{"compound": "Ba5Sn2Bi", "space_group": "I4/mcm, tetragonal", "system": "V_Bi (q = 0) defect, supercell of 32 atoms", "method": "LDA", "average DOS within approximately ±0.4 eV of the Fermi level [states/eV per atom]": 0.613}
{"compound": "PtAg", "system": "thin film exposing the (110) face, slab thickness ca. 8 Å, Miller indices {100} in the underlying cubic lattice, Au substitution at the outermost Ag positions", "method": "PBEsol", "work function φ [eV]": 5.42}
{"compound": "Zr4InC2S", "space_group": "P-6m2, hexagonal", "method": "MGGAC", "average DOS within approximately ±0.4 eV of the Fermi level [states/eV per atom]": 0.251}
{"compound": "HfSnS3Te", "space_group": "Cm", "system": "neutral Sn-on-S antisite (site 2 of 6), 24-atom cell", "method": "rVV10", "average DOS within approximately ±0.4 eV of the Fermi level [states/eV per atom]": 0.234}